Computed values

With r²SCANh, we obtain for ZnBe₄(CN₂)₅ [No. 5] (remark: without LO-TO splitting) a highest zone-center phonon frequency of 2237 cm⁻¹.